Calculated properties

MS-PBEl predicts that Zn2Au (#71) has an atomic volume of 15.1 Å³/atom.
DFT-PBEsol predicts that NbFe2 (Fd-3m) (spins ferromagnetic) has an atomic volume of 12.4 Å³/atom.
DFT-PBEsol gives Cs2PdTe2 (Immm) an atomic volume of 37.1 Å³/atom.
r²SCAN+D3(BJ) predicts that ordered Ga0.5Al0.5Se0.75S0.25 (#156) (under 1 GPa) has an atomic volume of 23.1 Å³/atom.